At the DFT-LDA level, AgCdICl2 (Cm) (remark: doubtful: the cell and its end members may not have kept one structure) shows a mixing enthalpy with respect to C2/m AgCdCl₃ and C2/m AgCdI₃ of 13.64 meV atom⁻¹.